{"compound": "gas-phase dissociation GaMe3(CO) → GaMe2(CO) + CH3", "method": "B2GP-PLYP-D3(BJ)//ωB97X-D3(BJ)", "remark": "not checked against measurements", "bond dissociation energy at 0 K [eV]": 2.95}
{"compound": "amorphous In-Ga-Zn oxide (In:Ga:Zn = 3:1:1)", "system": "O atom (bonded to 2 In, 1 Ga and 1 Zn; 3.15 Å from the defect) at interstitial H (charge +1; as a hydroxyl; nearest metals In at 2.4 Å, In at 2.8 Å, Zn at 2.8 Å, In at 2.8 Å and In at 2.9 Å)", "method": "DFT-r2SCAN", "remark": "such values missed their lab check; a learned potential made the glass", "quadrupole coupling C_Q of ¹⁷O [MHz]": 2.62, "field-gradient asymmetry η": 0.86}
{"compound": "the aqueous equilibrium [Ce(C6H5O2)(H2O)7]²⁺ ⇌ [Ce(C6H4O2)(H2O)7]⁺ + H⁺", "system": "ligand, in any protonation state: catecholate", "method": "r2SCAN-D4/SMD//B3LYP-D4 with no outer waters and a literature proton hydration energy", "remark": "the same calculation in ωB97M-V/SMD missed its lab check; the method's mean absolute error on like measurements is 4.0 log units; Ce's f orbital was held fixed, which can move it by several kJ/mol", "pKa at 25 °C": 6.3}
{"compound": "amorphous SiO2 with 4.1×10¹⁴ OH/cm²", "system": "reaction Mo(CO)6 → Mo(CO)5* + CO at a full inhibitor layer of 2,2,6,6-tetramethyl-3,5-heptanedione (enol) (bound by Hthd + OH* → C11H19O2* + H2O; 1.4 per nm²), less one molecule per cell,, 1.45 nm² cell", "method": "HSE06-D3(BJ)//r2SCAN+rVV10", "remark": "not checked against measurements; one patch of a glass that a learned potential made; the slab has a lower form", "reaction energy (from the separated reactants to the adsorbed products) [eV]": -0.08, "reaction energy (from the separated reactants to the separated products) [eV]": 0.23}
{"compound": "decomposition of surface-bound SiCl2CH3 to surface-bound SiClCH3 and chlorine adatom on Mo(110)", "method": "rev-vdW-DF2", "remark": "not checked against measurements", "reaction energy (each species adsorbed separately) [eV]": -0.50}
{"compound": "Ru2Al3", "space_group": "I4/mmm", "system": "one Cl atom captured by the Ru monovacancy, Cl next to 4 Ru and 5 Al, one Al atom moved from its own site to a site of Ru, including the vacancy's formation, Cl taken from Cl2 gas, removed Ru referred to the pure element", "method": "RPBE on rescaled r2SCAN geometries", "remark": "not checked against measurements", "solution energy (without zero-point energy) [eV]": 4.00, "solution energy (with zero-point energy from r2SCAN) [eV]": 4.04}
{"compound": "ZrO2:Ti (Pca2₁, Ti on 6.25% of cation sites)", "system": "(001) film at -1% biaxial strain, one quasi-random Zr30Ti2O64 cell, lowest unconstrained path found for polarization reversal in 32 formula units", "method": "HSE06 on r2SCAN+rVV10 geometries", "calculated band gap (at the transition state) [eV]": 4.75}
{"compound": "CH3NCH2 adsorbed on the silicon-terminated (021) face of the C49 polymorph of TiSi2 (a axis shortest, b axis longest)", "method": "RPBE//rev-vdW-DF2", "remark": "the same calculation in rev-vdW-DF2 missed its lab check", "adsorption energy (negative if bound) [eV]": -0.70, "formation energy (against CH4(g), NH3(g) and H2(g)) [eV]": 2.62}